Calculated properties

Li2TlNpO6 [R3]; r²SCAN shifted to the HSE06 gap; ordinary index n_o at 589 nm (E ⊥ c): 2.42; refractive index for 589 nm light polarised parallel to the c-axis: 2.41
BiGe3LiTe5 [No. 160]; r²SCAN shifted to the HSE06 gap + SOC; ordinary index n_o at 589 nm (E ⊥ c): 5.33; refractive index for 589 nm light polarised parallel to the c-axis: 6.08
C16H28Cu4I4N4O2S2 [No. 2]; r²SCAN+rVV10 shifted to the HSE06 gap; real part of the refractive index at 589 nm with the electric field 20° off the a axis: 1.81; refractive index at 589 nm at 39° to the c axis: 1.88; 589 nm refractive index along an indicatrix axis inclined at 18° to b: 1.92
AgInLa2Te5 [No. 36]; r²SCAN+rVV10 shifted to the HSE06 gap; a-axis refractive index at 589 nm: 4.18; refractive index n along [010] at λ = 589 nm: 4.22; refractive index for 589 nm light polarised parallel to the c-axis: 4.01
Fe2NaO12P3Zn [No. 19]; r²SCAN+U shifted to the HSE06 gap; a-axis refractive index at 589 nm: 1.75; refractive index n along [010] at λ = 589 nm: 1.76; refractive index for 589 nm light polarised parallel to the c-axis: 1.77
IIrO6Sr [No. 149]; r²SCAN shifted to the HSE06 gap; ordinary index n_o at 589 nm (E ⊥ c): 2.94; refractive index for 589 nm light polarised parallel to the c-axis: 1.98
C11H6O4 [No. 2]; r²SCAN+rVV10 shifted to the HSE06 gap; 589 nm refractive index along an indicatrix axis inclined at 36° to b: 1.53; refractive index at 589 nm at 52° to the c axis: 2.06; real part of the refractive index at 589 nm with the electric field 14° off the a axis: 2.19
KMn2O4 [No. 2]; r²SCAN+U shifted to the HSE06 gap; refractive index at 589 nm nearly normal to the ab plane: 1.90; 589 nm refractive index along an indicatrix axis inclined at 37° to b: 2.24; real part of the refractive index at 589 nm with the electric field 41° off the a axis: 2.36
TlCr(SO4)2 [P-3]; r²SCAN+U shifted to the HSE06 gap; ordinary index n_o at 589 nm (E ⊥ c): 1.78; refractive index for 589 nm light polarised parallel to the c-axis: 1.79
Rb2S4U [No. 139]; r²SCAN shifted to the HSE06 gap + SOC; ordinary index n_o at 589 nm (E ⊥ c): 2.55; refractive index for 589 nm light polarised parallel to the c-axis: 2.81
C8H15N3O2S [No. 2]; r²SCAN+rVV10 shifted to the HSE06 gap; refractive index at 589 nm at 58° to the c axis: 1.57; 589 nm refractive index along an indicatrix axis inclined at 35° to b: 1.87; refractive index at 589 nm at 39° to the c axis: 1.91
K2PaTe4Tl [No. 10]; r²SCAN+rVV10 shifted to the HSE06 gap; refractive index at 589 nm for light polarized almost perpendicular to the bc plane: 2.68; refractive index n along [010] at λ = 589 nm: 3.45; refractive index at 589 nm at 8° to the c axis: 3.55